First-principles data

Sr2ZrPt7Ge3 [I-4m2, no. 119] by the Boltzmann equation for a metal (on r²SCAN's electron-phonon coupling, with PBEsol's spin-orbit correction) -> r2SCAN electron mean free path at 300 K, including any spin-orbit correction 6.1 nm, phonon contribution to the electrical resistivity at 300 K 55.53 uOhm cm, electrical resistivity of a square nanowire 8 nm wide at 300 K (r2SCAN, with any SOC correction) 55.1 uOhm cm, Drude momentum relaxation time of electrons at 300 K in r2SCAN, with any spin-orbit coupling correction included 11.7 fs, r2SCAN electrical resistivity anisotropy ratio (max/min, including any SOC correction) 5.33, r2SCAN electron-phonon resistivity at 300 K in the lowest-resistivity direction, including any SOC correction 40.49 uOhm cm
NbW [Cmmm, no. 65] by the Boltzmann equation for a metal (on r²SCAN's electron-phonon coupling, with PBEsol's spin-orbit correction) -> r2SCAN electron mean free path at 300 K, including any spin-orbit correction 14.2 nm, resistivity due to phonon scattering at 300 K, calculated with the r2SCAN functional and any correction for spin-orbit interaction 5.42 uOhm cm, electrical resistivity of a square nanowire 8 nm wide at 300 K (r2SCAN, with any SOC correction) 13.8 uOhm cm, τ_Drude(300 K) 14.7 fs, r2SCAN electrical resistivity anisotropy ratio (max/min, including any SOC correction) 1.02, r2SCAN electron-phonon resistivity at 300 K in the lowest-resistivity direction, including any SOC correction 5.36 uOhm cm